DFT results

At the HSE06 level, the Zn$_{3}$Sr$_{2}$O$_{5}$ (010) surface (space group Immm, #71) (8.4 Å thick film) shows a VBM depth below vacuum of 5.22 eV.

According to r2SCAN+SOC, Ag substituting for Zn in Sc4Ir2PdZn (space group R-3m) (1 in 4) has a mean density of states in a window of roughly ±0.4 eV centred on E$_{F}$ of 0.496 states/eV per atom.